First-principles data

DFT (LDA) gives CrMoRu6 [P-6m2] (+3% uniaxial strain along [11-20]) a D(E) averaged from about 0.2 eV below to about 0.2 eV above E$_{F}$ of 1.047 states/eV per atom, a strain energy of 15.64 meV/atom and a uniaxial stress σ (positive in tension) of 12.03 GPa.
DFT-PBEsol predicts that VFeIrNi [Pmmm] (remark: doubtful) has a largest V–ligand distance in the first coordination shell of 2.579 Å.
r2SCAN+rVV10 gives RuTa3 [P21/m] a D(E) averaged from about 0.2 eV below to about 0.2 eV above E$_{F}$ of 0.577 states/eV per atom.
DFT-PBEsol gives GaAl3As2P2 [Pm] (-4.5% uniaxial strain along [010]) a strain energy of 17.28 meV/atom and a uniaxial stress σ (positive in tension) of -5.820 GPa.
DFT-PBEsol predicts that In2Sc3GaN6 [Pm] has a V/N of 11.4 Å³ per atom.
rev-vdW-DF2 gives orthorhombic Ag$_{2}$CoGeSe$_{4}$ [Pmn2$_{1}$, No. 31] (↑↓↑↓ spin order) a magnetic moment per atom of 0.00 μB/atom.
DFT (r2SCAN) predicts that orthorhombic W$_{4}$Pd [Fmmm, No. 69] has a ΔH$_{f}$ of 0.08 eV per atom.
DFT-PBEsol gives rhombohedral NaBe$_{2}$Zn$_{2}$P$_{3}$ [R$\bar{3}$m, No. 166] (R$\bar{3}$m-ordered, unlike-pair fraction 100%) an isotropic shear modulus μ (Hill approximation) of 29.47 GPa, a Young's modulus (Voigt–Reuss–Hill average) of 76.40 GPa, a maximum phonon frequency at Γ (simulation cell) of 555.1 1/cm, a median optical transition energy of 4.087 eV, an E − E(R$\bar{3}$m order, 67% unlike pairs) of -14.79 meV/atom and a Poisson's ratio from the Hill-averaged bulk and shear moduli of 0.296.